Calculated properties

Within PBEsol, a neutral Ru vacancy in RuNi6Zn [P4/mmm] (32-atom cell) is found to have a mean density of states in a window of roughly ±0.4 eV centred on E<sub>F</sub> of 1.376 states/eV per atom, an electron spin polarization in an energy window around E<sub>F</sub> of -9.96 %, a M<sub>tot</sub> per cell of 5.759 μB and a max. atomic spin moment m<sub>s</sub> of 0.362 μB.